DFT results

At the r2SCAN level, a Zn atom (bonded to 4 O; 3.06 Å from the defect) at an O vacancy holding one H (charge +1; as H on metal; the missing O was bonded to 1 Ga and 2 Zn; nearest metals Ga at 1.7 Å, Zn at 1.8 Å, Zn at 2.4 Å, Zn at 3.3 Å and Zn at 3.4 Å) in low-density a-InGaZnO4 (ρ = 5.53 g/cm³) (remark: not checked against measurements; a learned potential made the glass; without the cell's charged background, about 0.2 eV higher per unit of positive charge; with the core hole its sign may differ) shows a Zn 1s binding energy shift without final-state effects, relative to the Zn average in the defect-free film of 0.44 eV and a defect-induced initial-state shift in the Zn 1s binding energy of the same atom of 0.04 eV.